{"compound": "CdSiN2", "space_group": "Pna21", "system": "temperature: 300, mass of: Cd, mass: 24.3", "method": "Boltzmann equation in the hybrid HSE06, with Cd's mass set to 24.3", "off-diagonal share of the phonon thermal conductivity at room temperature in an HSE06 BTE calculation with the mass of one atomic species changed [%]": 0.76, "4ph share of the total scattering rate of heat-carrying phonons at room temperature (HSE06 phonon BTE, mass substitution on one element) [%]": 2.7, "MFP above which phonons carry half of the heat at room temperature (HSE06 Boltzmann transport, mass of one element altered) [nm]": 223.5, "a-axis phonon thermal conductivity κ_ph at room temperature from HSE06 Boltzmann transport with one element's mass artificially changed [W m-1 K-1]": 37.58, "b-axis lattice thermal conductivity κ_lat at room temperature with mass substitution on one element (HSE06, phonon BTE) [W m-1 K-1]": 44.43, "κ_lat,c (300 K, BTE, HSE06, mass substitution on one element) [W m-1 K-1]": 44.50}
{"compound": "InMg2BiN4", "space_group": "Pmn21, No. 31", "system": "temperature: 300, grain: 20, mass of: Bi, mass: 121.8", "method": "Boltzmann equation in the hybrid HSE06, with Bi's mass set to 121.8", "off-diagonal share of the phonon thermal conductivity at room temperature in an HSE06 BTE calculation with the mass of one atomic species changed [%]": 0.28, "4ph share of the total scattering rate of heat-carrying phonons at room temperature (HSE06 phonon BTE, mass substitution on one element) [%]": 4.2, "MFP above which phonons carry half of the heat at room temperature (HSE06 Boltzmann transport, mass of one element altered) [nm]": 271.9, "a-axis phonon thermal conductivity κ_ph at room temperature from HSE06 Boltzmann transport with one element's mass artificially changed [W m-1 K-1]": 68.04, "b-axis lattice thermal conductivity κ_lat at room temperature with mass substitution on one element (HSE06, phonon BTE) [W m-1 K-1]": 37.73, "κ_lat,c (300 K, BTE, HSE06, mass substitution on one element) [W m-1 K-1]": 45.70}
{"compound": "CdCa4Se5", "space_group": "R3m, No. 160", "system": "temperature: 300, grain: 20, mass of: Cd, mass: 200.6", "method": "Boltzmann equation in the hybrid HSE06, with Cd's mass set to 200.6", "off-diagonal share of the phonon thermal conductivity at room temperature in an HSE06 BTE calculation with the mass of one atomic species changed [%]": 3.70, "4ph share of the total scattering rate of heat-carrying phonons at room temperature (HSE06 phonon BTE, mass substitution on one element) [%]": 14.2, "MFP above which phonons carry half of the heat at room temperature (HSE06 Boltzmann transport, mass of one element altered) [nm]": 19.7, "a-axis phonon thermal conductivity κ_ph at room temperature from HSE06 Boltzmann transport with one element's mass artificially changed [W m-1 K-1]": 3.80, "b-axis lattice thermal conductivity κ_lat at room temperature with mass substitution on one element (HSE06, phonon BTE) [W m-1 K-1]": 3.80, "κ_lat,c (300 K, BTE, HSE06, mass substitution on one element) [W m-1 K-1]": 1.35}
{"compound": "CdMg4Se5", "space_group": "R3m, No. 160", "system": "temperature: 300, mass of: Cd, mass: 24.3", "method": "Boltzmann equation in the hybrid HSE06, with Cd's mass set to 24.3", "off-diagonal share of the phonon thermal conductivity at room temperature in an HSE06 BTE calculation with the mass of one atomic species changed [%]": 1.24, "4ph share of the total scattering rate of heat-carrying phonons at room temperature (HSE06 phonon BTE, mass substitution on one element) [%]": 17.5, "MFP above which phonons carry half of the heat at room temperature (HSE06 Boltzmann transport, mass of one element altered) [nm]": 98.7, "a-axis phonon thermal conductivity κ_ph at room temperature from HSE06 Boltzmann transport with one element's mass artificially changed [W m-1 K-1]": 18.03, "b-axis lattice thermal conductivity κ_lat at room temperature with mass substitution on one element (HSE06, phonon BTE) [W m-1 K-1]": 18.03, "κ_lat,c (300 K, BTE, HSE06, mass substitution on one element) [W m-1 K-1]": 13.82}
{"compound": "chalcopyrite AlCuS2", "system": "temperature: 300, mass of: Al, mass: 63.5", "method": "Boltzmann equation in the hybrid HSE06, with Al's mass set to 63.5", "off-diagonal share of the phonon thermal conductivity at room temperature in an HSE06 BTE calculation with the mass of one atomic species changed [%]": 1.80, "4ph share of the total scattering rate of heat-carrying phonons at room temperature (HSE06 phonon BTE, mass substitution on one element) [%]": 13.8, "MFP above which phonons carry half of the heat at room temperature (HSE06 Boltzmann transport, mass of one element altered) [nm]": 202.8, "a-axis phonon thermal conductivity κ_ph at room temperature from HSE06 Boltzmann transport with one element's mass artificially changed [W m-1 K-1]": 7.78, "b-axis lattice thermal conductivity κ_lat at room temperature with mass substitution on one element (HSE06, phonon BTE) [W m-1 K-1]": 7.78, "κ_lat,c (300 K, BTE, HSE06, mass substitution on one element) [W m-1 K-1]": 8.06}
{"compound": "SnPN3", "space_group": "P21, No. 4", "system": "temperature: 300, mass of: Sn, mass: 28.1", "method": "Boltzmann equation in the hybrid HSE06, with Sn's mass set to 28.1", "off-diagonal share of the phonon thermal conductivity at room temperature in an HSE06 BTE calculation with the mass of one atomic species changed [%]": 0.85, "4ph share of the total scattering rate of heat-carrying phonons at room temperature (HSE06 phonon BTE, mass substitution on one element) [%]": 9.3, "MFP above which phonons carry half of the heat at room temperature (HSE06 Boltzmann transport, mass of one element altered) [nm]": 136.6, "a-axis phonon thermal conductivity κ_ph at room temperature from HSE06 Boltzmann transport with one element's mass artificially changed [W m-1 K-1]": 19.51, "b-axis lattice thermal conductivity κ_lat at room temperature with mass substitution on one element (HSE06, phonon BTE) [W m-1 K-1]": 24.32, "κ_lat,c (300 K, BTE, HSE06, mass substitution on one element) [W m-1 K-1]": 19.73}
{"compound": "Ca2SrO3", "space_group": "P-3m1, No. 164", "system": "temperature: 300, mass of: Sr, mass: 40.1", "method": "Boltzmann equation in the hybrid HSE06, with Sr's mass set to 40.1", "off-diagonal share of the phonon thermal conductivity at room temperature in an HSE06 BTE calculation with the mass of one atomic species changed [%]": 2.80, "4ph share of the total scattering rate of heat-carrying phonons at room temperature (HSE06 phonon BTE, mass substitution on one element) [%]": 10.9, "MFP above which phonons carry half of the heat at room temperature (HSE06 Boltzmann transport, mass of one element altered) [nm]": 21.2, "a-axis phonon thermal conductivity κ_ph at room temperature from HSE06 Boltzmann transport with one element's mass artificially changed [W m-1 K-1]": 13.33, "b-axis lattice thermal conductivity κ_lat at room temperature with mass substitution on one element (HSE06, phonon BTE) [W m-1 K-1]": 13.33, "κ_lat,c (300 K, BTE, HSE06, mass substitution on one element) [W m-1 K-1]": 15.17}
{"compound": "ZnBeSi2As4", "space_group": "I-42m, No. 121", "system": "temperature: 300, mass of: Si, mass: 72.6", "method": "Boltzmann equation in the hybrid HSE06, with Si's mass set to 72.6", "off-diagonal share of the phonon thermal conductivity at room temperature in an HSE06 BTE calculation with the mass of one atomic species changed [%]": 0.25, "4ph share of the total scattering rate of heat-carrying phonons at room temperature (HSE06 phonon BTE, mass substitution on one element) [%]": 7.2, "MFP above which phonons carry half of the heat at room temperature (HSE06 Boltzmann transport, mass of one element altered) [nm]": 396.3, "a-axis phonon thermal conductivity κ_ph at room temperature from HSE06 Boltzmann transport with one element's mass artificially changed [W m-1 K-1]": 38.06, "b-axis lattice thermal conductivity κ_lat at room temperature with mass substitution on one element (HSE06, phonon BTE) [W m-1 K-1]": 38.06, "κ_lat,c (300 K, BTE, HSE06, mass substitution on one element) [W m-1 K-1]": 30.24}